Computed values

r2SCAN+rVV10 predicts that a self-localized hole in Hg2GeO4 (space group Fddd) has a self-trapping energy of 0.29 eV, an energy level above the valence band maximum of 0.83 eV, a lattice deformation energy of 0.54 eV and an activation energy for hopping of 0.04 eV. r2SCAN+rVV10 predicts that a self-trapped hole in Bi2Se3 (space group C2/m) (remark: no self-trapped carrier was found) has a self-trapping energy of 0.00 eV. r2SCAN+rVV10 predicts that an electron trapped by its own lattice distortion in ordered In0.2Al0.8Sb (space group Imm2) (remark: no self-trapped carrier was found) has a self-trapping energy of 0.00 eV. r²SCAN predicts that an electron trapped by its own lattice distortion in TaRuAs (space group F-43m) (remark: no self-trapped carrier was found) has a self-trapping energy of 0.00 eV. r²SCAN predicts that a self-localized hole in CeHf3O8 (space group P-1) has a self-trapping energy of 0.51 eV, an energy level above the valence band maximum of 1.44 eV, a lattice deformation energy of 0.93 eV and an activation energy for hopping of 0.15 eV. r²SCAN predicts that a self-trapped electron in Ti2Ru3As2 (space group R3m) (remark: no self-trapped carrier was found) has a self-trapping energy of 0.00 eV. r2SCAN+rVV10 predicts that a self-trapped electron in As2SeS2 (space group P21/c) (remark: no self-trapped carrier was found) has a self-trapping energy of 0.00 eV. r²SCAN predicts that a self-localized hole in beta-K2SO4-type Ba2SiO4 has a self-trapping energy of 0.72 eV, an energy level above the valence band maximum of 1.95 eV, a lattice deformation energy of 1.23 eV and an activation energy for hopping of 0.09 eV. r²SCAN predicts that a self-trapped hole in SmOF (space group R-3m) has a self-trapping energy of 0.76 eV, an energy level above the valence band maximum of 2.28 eV, a lattice deformation energy of 1.52 eV and an activation energy for hopping of 0.13 eV. r2SCAN+rVV10 predicts that a self-trapped electron in SrSbS2F (space group P-1) (remark: no self-trapped carrier was found) has a self-trapping energy of 0.00 eV. r²SCAN predicts that a self-trapped electron in orthorhombic SrSnO3 (space group Pnma) (remark: no self-trapped carrier was found) has a self-trapping energy of 0.00 eV. r2SCAN+rVV10 predicts that a self-localized hole in Ag2CdGeTe3Se (space group Cm) (remark: no self-trapped carrier was found) has a self-trapping energy of 0.00 eV. r²SCAN gives an electron trapped by its own lattice distortion in wittichenite BiCu3S3 (remark: no self-trapped carrier was found) a self-trapping energy of 0.00 eV. r²SCAN gives a self-trapped hole in α-Al2O3 (space group R-3c) a self-trapping energy of 0.81 eV, an energy level above the valence band maximum of 2.37 eV, a lattice deformation energy of 1.56 eV and an activation energy for hopping of 0.05 eV. r²SCAN predicts that a self-trapped hole in Ga2O3 (space group Pbcn) has a self-trapping energy of 0.76 eV, an energy level above the valence band maximum of 2.06 eV and a lattice deformation energy of 1.30 eV. r2SCAN+rVV10 gives a self-localized hole in AgIn3P2Te2 (space group P-4m2) (remark: no self-trapped carrier was found) a self-trapping energy of 0.00 eV. r2SCAN+rVV10 predicts that an electron trapped by its own lattice distortion in SrSn2Cl6·5H2O (space group C2/c) has a self-trapping energy of 1.37 eV, an energy level below the conduction band minimum of 3.14 eV and a lattice deformation energy of 1.77 eV. r2SCAN+rVV10 gives an electron trapped by its own lattice distortion in ordered In0.75Al0.25As (space group P-43m) (remark: no self-trapped carrier was found) a self-trapping energy of 0.00 eV. r²SCAN gives a self-trapped electron in NaTa3O8 (space group Ibam) (remark: no self-trapped carrier was found) a self-trapping energy of 0.00 eV. r²SCAN predicts that an electron trapped by its own lattice distortion in Sr2(CN2)Cl2 (space group C2/m) has a self-trapping energy of 0.72 eV, an energy level below the conduction band minimum of 3.05 eV, a lattice deformation energy of 2.33 eV and an activation energy for hopping of 0.72 eV. r²SCAN gives a self-localized hole in Sc6TeO12 (space group R-3) a self-trapping energy of 0.67 eV, an energy level above the valence band maximum of 1.92 eV and a lattice deformation energy of 1.25 eV. r²SCAN predicts that a self-trapped electron in CdP4 (space group P21/c) (remark: no self-trapped carrier was found) has a self-trapping energy of 0.00 eV. r²SCAN gives a self-localized hole in Ba3Si2B6O16 (space group P-1) a self-trapping energy of 1.07 eV, an energy level above the valence band maximum of 2.49 eV and a lattice deformation energy of 1.42 eV. r²SCAN predicts that a self-trapped hole in Aurivillius-phase SrBi2Ta2O9 (space group Cmc21) has a self-trapping energy of 0.62 eV, an energy level above the valence band maximum of 1.78 eV and a lattice deformation energy of 1.16 eV.